According to r²SCAN with HSE06 band edges, S-site N in MgS (space group F-43m, cubic) (remark: further charges may be stable) has a number of singly occupied orbitals in the +2 charge state of 1, a number of singly occupied orbitals in the 0 charge state of 1 and a number of singly occupied orbitals in the -1 charge state of 0.00.
According to r²SCAN with HSE06 band edges, Ba on Rb's site in RbSmMo2O8 (space group Pbcn) (remark: further charges may be stable) has a number of singly occupied orbitals in the +1 charge state of 0.00 and a number of singly occupied orbitals in the 0 charge state of 1.
According to r²SCAN with HSE06 band edges, interstitial O in CaSnB2O6 (space group R-3, rhombohedral) (remark: further charges may be stable) has a number of singly occupied orbitals in the +1 charge state of 1, a number of singly occupied orbitals in the 0 charge state of 0.00, a number of singly occupied orbitals in the -1 charge state of 1 and a number of singly occupied orbitals in the -2 charge state of 0.00.
According to r²SCAN with HSE06 band edges, V on Ti's site in Sm2Ti2O5S2 (space group I4/mmm) has a number of singly occupied orbitals in the +1 charge state of 0.00, a number of singly occupied orbitals in the 0 charge state of 1 and a number of singly occupied orbitals in the -1 charge state of 2.
At the r²SCAN with HSE06 band edges level, As-site Ge in LiAsF6 (space group R-3, rhombohedral) (remark: further charges may be stable) shows a number of singly occupied orbitals in the 0 charge state of 1 and a number of singly occupied orbitals in the -1 charge state of 0.00.
At the r²SCAN with HSE06 band edges level, N-site B in α-Si3N4 (site 2a at 0 0 0.29) shows a number of singly occupied orbitals in the +2 charge state of 2, a number of singly occupied orbitals in the +1 charge state of 1, a number of singly occupied orbitals in the 0 charge state of 0.00, a number of singly occupied orbitals in the -1 charge state of 1 and a number of singly occupied orbitals in the -2 charge state of 0.00.
At the r²SCAN with HSE06 band edges level, a H interstitial in Sn3TiO8 (space group Immm, orthorhombic) (remark: further charges may be stable) shows a number of singly occupied orbitals in the +1 charge state of 0.00 and a number of singly occupied orbitals in the 0 charge state of 1.
At the r²SCAN with HSE06 band edges level, a missing Mg atom in orthorhombic MgGeN2 (space group Pna21, orthorhombic) shows a number of singly occupied orbitals in the -1 charge state of 1 and a number of singly occupied orbitals in the -2 charge state of 0.00.